trigonal Zn$_{4}$S$_{3}$Se (P3m1) by PET-OMAD-S+D3(BJ) (machine-learned potential) → C$_{44}$ 25.92 GPa
Pb2In (I4/mmm) by PBEsol → volume 29 Å^3/atom